At the DFT-PBEsol level, Ti5Nb in P-62m (remark: without LO-TO splitting) shows a highest-frequency Γ mode without LO–TO splitting of 273 cm⁻¹.